First-principles data

Q: What does r2SCAN+rVV10 give for MnPdPtO₆ (space group P-31c) (FM ordering)?
A: The largest on-site spin moment is 2.914 μ_B.